Computed values

| formula | space group | theory | magnetocrystalline anisotropy K [MJ/m³] | MCA energy [meV per magnetic atom] |
|---|---|---|---|---|
| NbCoCuAl | F-43m, #216 | r²SCAN with spin–orbit coupling | -0.35 | -0.12 |